Calculated properties

Compound	Space group	Functional	Minimum swap energy ΔE<sub>swap</sub> over pairs of unlike atoms [eV]
NaCuTe	P4/nmm	r²SCAN	1.08